With GW (G₀W₀@r2SCAN), we obtain for Li$_6$Sr$_3$Ta$_2$O$_{11}$ (Pmma) a theoretical band gap of 6.74 eV.

Calculations on ScInO$_3$ (Ibca) with HSE06 yield a theoretical band gap of 4.01 eV.